DFT results

InCr(BO3)2 (R-3) was studied in r²SCAN+U, where its formation energy equals -2.46 eV per atom.
Within r²SCAN+U, AlBFe$_{2}$O$_{5}$ (Pbam, no. 55) is found to have a formation energy of -2.36 eV per atom.